the transition state of the gas-phase silylation Ir(Me-amd)(CO)2 + Si2H6 → Ir(SiH3)(CO)2 + SiH3N(C(CH3)(NCH3))(CH3), singlet path, step 2 of 2; Me-amd: N,N'-dimethylacetamidinate by ωB97X-D3(BJ) -> Ir-N distance (bond that the reaction breaks) 2.12 Å, Ir-N Mayer bond order (bond that the reaction breaks) 0.53, Si-Si distance (bond that the reaction breaks) 3.54 Å, Si-Si Mayer bond order (bond that the reaction breaks) 0.03, Ir-Si distance (bond that the reaction forms) 2.43 Å, Ir-Si Mayer bond order (bond that the reaction forms) 0.80